Calculated properties

Crystal	Symmetry	System	Theory	Remark	Result	experiment
wurtzite AlN alloyed with Mg and Ti at 16.7% and 16.7% of the cation sites, respectively	-	(0001) film at -2% biaxial strain, one quasi-random Al32Mg8Ti8N48 cell, single domain	DFT-PBEsol	not checked against measurements	piezoelectric constant e33 1.40 C/m²; piezoelectric constant e31 -0.71 C/m²; piezoelectric constant e15 -0.39 C/m²; piezoelectric constant e31,f of a clamped film -1.29 C/m²	-
shorted parallel-plate capacitor made of (0001)-oriented WZ Zn0.67Mg0.33O and (111)-oriented, niobium-terminated NbN electrodes	-	8 cation planes thick, ordered alloy with zigzag chains of the rarer cation, rock-salt NbN strained to fit the film, single domain	r²SCAN+rVV10	not checked against measurements; an interface reacted; carriers spilled into the film in r2SCAN+rVV10, so barriers and fields reflect a pinned band edge, not the interface	out-of-plane electric field in the film (negative if it opposes the polarization) -4.2 MV/cm	-
gaseous Rh(O)H2⁺	-	triplet, rearranged, cation of: dihydridooxorhodium	B2GP-PLYP-D3(BJ)//ωB97X-D3(BJ)	-	electronic energy of the quintet relative to the triplet 0.81 eV	-
amorphous Si3N4 with 4.3 NH2 and 4.3 NH per nm²	-	(benzene)(1,3-cyclohexadiene)ruthenium adsorbed, 1.16 nm² cell	optB88-vdW//r²SCAN+rVV10	not checked against measurements; one patch of a glass that a learned potential made; the slab has a lower form	molecular adsorption energy (negative if bound) -1.04 eV	-
m-ZrO2(-111) hydroxylated with 4.5 bridging OH nm⁻²	-	reaction O-[C3H9Si]* + HfCl4 → O-HfCl3* + [C3H9Si]Cl at a full inhibitor layer of (dimethylamino)trimethylsilane (bound by SiMe3(NMe2) + H* → SiC3H9* + C2H7N; 3.0 per nm²), less one molecule per cell,, 1.33 nm² cell	HSE06-D3(BJ)//r²SCAN+rVV10	not checked against measurements	transition-state energy (relative to the separated reactants) -1.22 eV; activation barrier (from the adsorbed state) 1.34 eV; reaction energy (from the separated reactants to the adsorbed products) -2.75 eV; reaction energy (from the separated reactants to the separated products) -1.73 eV	-
otherwise H-passivated 4H-SiC(000-1) surface with bilayer-high steps	-	reaction PH3(g) → PH2* + H* (dissociative adsorption; PH2 goes to the Si atom and H to the C atom) at an atom of a step's edge and the lower terrace's nearest (bare Si and bare C), 2.62 nm² cell	RPBE//r²SCAN+rVV10	r2SCAN+rVV10 missed its lab check on barriers	activation barrier (from the adsorbed state) 0.18 eV; transition-state energy (relative to the separated reactants) -0.49 eV; reverse barrier 2.45 eV	-
additional F atom in a-Ta2N	-	in one cell, at the most stable site, with nearby atoms Ta 2.21, Ta 2.32, Ta 2.71, Ta 2.78 Å away	DFT (r2SCAN)	a most stable site has a host atom moved to another place, and a lower one may have been missed; a learned potential made the glass	vibrational frequency of F in the fixed host (lowest of three modes) 173 cm⁻¹; vibrational frequency of F in the fixed host (middle of three modes) 270 cm⁻¹; vibrational frequency of F in the fixed host (highest of three modes) 273 cm⁻¹	-
AlB2-type LuB2	P6/mmm	-	DFT-PBEsol	-	lattice constant a 3.210 Å; lattice constant c 3.652 Å	a = 3.246, c = 3.704 Å (hexagonal)
CO2 on an initially clean (10-10) surface of AlN	-	coverage 1.08 per nm², intact	r²SCAN+rVV10	-	net Bader charge on the adsorbate -0.66 e; vacuum level shift on adsorption 0.58 eV	-
Ru (0001), bare	-	RuO4 adsorbed on a full inhibitor layer of 1,3-dimethylimidazol-2-ylidene (bound by IMe → C5H7N2* + ½ H2; 3.8 per nm²), less one molecule per cell,, 1.57 nm² cell	transition-state theory on rev-vdW-DF2//r²SCAN+rVV10	not checked against measurements; with estimated vibrations	Arrhenius activation energy of molecular desorption (250 °C) 4.17 eV; log10 of the rate constant of molecular desorption in s⁻¹ (150 °C) -31.9; log10 of the rate constant of molecular desorption in s⁻¹ (250 °C) -22.4; log10 of the rate constant of molecular desorption in s⁻¹ (350 °C) -16.0	-
the gas-phase dissociative ionization e⁻ + ReO3Me → ReO2Me⁺ + O + 2 e⁻	-	-	CCSD(T)//ωB97X-D3(BJ)	not checked against measurements	thermochemical threshold energy at 0 K 15.49 eV	-
bare CoSi2(111), ending in a Si-Co-Si trilayer	-	Si atom (in Cl5Si2; bonded to 3 Cl and Si) of reacted Si2Cl6 (split into Cl5Si2 (on Co) and Cl (on Co and Si)), coverage 0.91 per nm²	r²SCAN ΔSCF on r²SCAN+rVV10 geometries	not checked against measurements; other products may be lower	core-level Si 2p3/2 binding-energy shift (relative to Si bonded to 3 Cl and Si in gaseous Si2Cl6, after adding the adsorbate-free surface's work function) -2.24 eV; initial-state part of the Si 2p3/2 shift (relative to Si bonded to 3 Cl and Si in gaseous Si2Cl6, after adding the adsorbate-free surface's work function) -0.44 eV; final-state (screening) part of the Si 2p3/2 shift (relative to Si bonded to 3 Cl and Si in gaseous Si2Cl6, after adding the adsorbate-free surface's work function) -1.80 eV	-
H2* + O* → OH* + H* on Mo(321)	-	-	harmonic transition-state theory on RPBE//rev-vdW-DF2	-	log10 of the forward rate constant in s⁻¹ (200 °C, per site at unit coverages) 4.7; log10 of the forward rate constant in s⁻¹ (300 °C, per site at unit coverages) 6.1; log10 of the forward rate constant in s⁻¹ (400 °C, per site at unit coverages) 7.1; log10 of the backward rate constant in s⁻¹ (300 °C, per site at unit coverages) 3.1	-
Pca21-phase ZrO2 doped with 3.12% Ga and 3.12% Sc (cation-site basis) and containing 1.56% compensating O vacancies (O-site basis)	-	stress-free, one quasi-random Zr30GaScO63 cell, uniform polarization reversal with the polar and spacer layers swapping roles	HSE06 on r²SCAN+rVV10 geometries	-	calculated band gap (at the transition state) 5.20 eV	-
melt-quenched amorphous InGaZnO4 (quench rate 270 K/ps)	-	O atom (neighbours Ga at 1.86 Å (which has 4 O), Zn at 1.95 Å (4 O), In at 2.09 Å (4 O)), defect-free, quenched sample 2, 1 eV broadening, energy scale calibrated to ZnO's measured peak	r²SCAN with a full core hole	such values missed their lab check; a learned potential made the glass	onset of the O K-edge absorption (where the cross-section reaches 0.25 Mb) 532.32 eV; centroid of the O K-edge absorption (over 528 to 548 eV) 538.42 eV; peak energy of the O K-edge absorption (the only peak) 534.9 eV	-
gas-phase protolysis Ir(MeCp)(chd) + HCl → Ir(chd)Cl + MeCpH	-	MeCpH: 1-methylcyclopentadiene, chd: 1,3-cyclohexadiene	PBE0-D3(BJ)//ωB97X-D3(BJ)	the same calculation in ωB97M-V missed its lab check on activation energies	activation enthalpy at 298 K (from separated reactants, singlet path) 104.3 kJ/mol	-
α-aluminium oxide	-	As_Al, charge -3, spin 1/2, about C1 symmetry, nucleus: O with 3 Al at 1.81 to 1.85 Å and 1 As at 1.99 Å, 1.99 Å from the atom with the most spin	DD-PBE0 on HSE06 geometries	this charge is never the stable one	isotropic ¹⁷O hyperfine coupling a -51.7 MHz; axial ¹⁷O hyperfine coupling b (A∥ = a + 2b) -10.7 MHz; quadrupole coupling eQVzz/h of ¹⁷O -1.61 MHz; net spin on the atom (in its Voronoi cell) 0.072 electrons	-
monoclinic hafnium dioxide	-	Mn_Hf, net spin 4 μB at charge +1 and 3 μB at charge 0	DFT (r2SCAN)	the spin is unsure; one charge would lose its carrier to a band; the host itself traps this carrier about as well; this method missed its lab check	transition level above valence band (+1/0) -0.03 eV; transition level below conduction band (+1/0) 4.62 eV	-
reaction 5/3 Al(C2H5)3(g) + 1/2 [CoCl2]2(g) → CoAl(s) + 2/3 AlCl3(g) + 5 C2H4(g) + 5/2 H2(g)	-	-	r²SCAN+rVV10//rev-vdW-DF2	this method missed its lab check, putting depositions too far uphill	electronic reaction energy 1.59 eV; reaction free energy with each gas at 1 bar (200 °C) -2.55 eV; reaction free energy with each gas at 1 bar (300 °C) -3.27 eV; reaction free energy with each gas at 1 bar (400 °C) -3.98 eV	-
SiO2/Si0.75Ge0.25(110) stack with the Si0.75Ge0.25 coherently strained to silicon	-	Si atom (bonded to 4 Si at 2.34 to 2.35 Å; 2.6 Å from the defect's centre; 6.5 Å into the Si0.75Ge0.25 from the interface) at interstitial H (charge -1; 8.5 Å into the Si0.75Ge0.25 from the interface) in a stack	HSE06 ΔSCF	atoms' shifts narrowly missed their lab check; one small model of the interface; the frozen core made Si's shifts 12% too large in test molecules	core-level Si 2p binding-energy shift (relative to the same atom without the defect) -0.58 eV	-
wurtzite ZnO with Si on 4.17% of the cation sites and compensating vacancies on 4.17% of the cation sites	-	stress-free, one quasi-random Zn44Si2O48 cell, single domain	DFT-PBEsol	the same calculation in r2SCAN+rVV10 missed its lab check	piezoelectric constant d33 11.7 pm/V; piezoelectric constant d31 -6.0 pm/V; piezoelectric constant d15 -13.5 pm/V; piezoelectric constant d33,f of a clamped film (along c) 6.04 pm/V	-
CuBe intermetallic	Pm-3m	-	RPBE + Boltzmann transport with electron-phonon scattering	the same calculation in r2SCAN missed its lab check	phonon-limited resistivity at 295 K 4.41 μΩ cm; electron mean free path at 295 K, as ρλ over the phonon-limited resistivity 14.9 nm	-
gaseous CoOF2	-	name: difluorooxocobalt	binary-encounter-Bethe (BEB) theory on Hartree-Fock orbitals with an ωB97M-V threshold	not checked against measurements; its ionization threshold is unsure; Hartree-Fock's electronic state may differ from DFT's	total electron-impact ionization cross section at 200 eV 5.31 Å²; total electron-impact ionization cross section at 500 eV 3.70 Å²; total electron-impact ionization cross section at 1000 eV 2.42 Å²	-
gas-phase reaction GaH2Br → GaH2 + Br	-	-	r²SCAN-D4//PBE0-D3(BJ)	not checked against measurements	bond dissociation enthalpy at 298 K 385.9 kJ/mol	-
methyl-terminated amorphous SiO2 with residual OH (2.8 Si-CH3 and 1.4 OH per nm²), a model of SiOCH	-	reaction O-H* + MoF6 → O-MoF5* + HF, 1.45 nm² cell	rev-vdW-DF2//r²SCAN+rVV10	r2SCAN+rVV10 missed its lab check on barriers; one patch of a glass that a learned potential made; the slab may have a lower form	activation barrier (from the adsorbed state) 0.90 eV; transition-state energy (relative to the separated reactants) 0.50 eV	-
H-terminated Si0.5Ge0.5(100)-(2×1) (one H per dimer atom)	-	Cl atom (bonded to Zr; one of 4 alike) of intact adsorbed ZrCl4, coverage 0.82 per nm²	HSE06 ΔSCF on r²SCAN+rVV10 geometries	its lab check passed, but had no case like this; one random arrangement of the alloy	core-level Cl 2p3/2 binding energy (from the vacuum level of the adsorbate-free surface, calibrated to one measured line) 204.22 eV	-
Ti at the [001] Σ13 (510) symmetric tilt grain boundary in fcc Cu	-	substituting on the most open Cu site, one solute atom per 0.98 nm²	DFT (r2SCAN)	this method missed its lab check	segregation energy from a substitutional site in bulk Cu (negative if bound) -0.86 eV	-
gas-phase DEA reaction e⁻ + SeBr → Se⁻ + Br	-	-	CCSD(T)//ωB97X-D3(BJ)	not checked against measurements	thermochemical threshold energy at 0 K 0.25 eV	-
polar orthorhombic (Pca21) Hf0.5Zr0.5O2 with Er on 12.5% of the cation sites and compensating vacancies on 3.12% of the O sites	-	stress-free, one quasi-random Hf14Zr14Er4O62 cell	r²SCAN+rVV10	-	mean Born effective charge of Er 3.91 e; mean Born effective charge of Hf 5.16 e; mean Born effective charge of Zr 5.28 e; mean Born effective charge of O -2.61 e	-
diamond cubic Si	Fd-3m	interstitial Si, charge 0, Cs but nearly C2v symmetry, atom: the defect's Si, with 6 Si as neighbours	HSE06 at r²SCAN's lattice	the structure may be metastable in r2SCAN	single-atom (Einstein) wavenumber (stiffest axis, with all other atoms held, 64-site cell, one k-point) 384 cm-1	-
step c-[CH(SiH2)CHCHCHCH](ad) → c-[CH(SiH)CHCHCHCH](ad) + H(ad) on the Si-terminated (011) facet of PtSi (b < a < c)	-	-	harmonic transition-state theory on rev-vdW-DF2	this method missed its lab check on barriers; the barrier may be too low, as DFT didn't follow the whole path	log10 of the forward rate constant in s⁻¹ (200 °C) 5.8; log10 of the forward rate constant in s⁻¹ (300 °C) 7.1; log10 of the forward rate constant in s⁻¹ (400 °C) 8.0; log10 of the backward rate constant in s⁻¹ (300 °C, per site at unit coverages) 5.2	-
W (110), bare	-	Mo(CO)6 adsorbed on a full inhibitor layer of 1-hexyne (bound by BuCCH → C6H9* + ½ H2; 5.4 per nm²), less one molecule per cell,, 1.48 nm² cell, gas at 10 Pa	transition-state theory on rev-vdW-DF2//r²SCAN+rVV10	not checked against measurements; its electronic state is in doubt; with estimated vibrations	log10 of the equilibrium fractional coverage by the intact molecule, ignoring reactions (250 °C) -10.1	-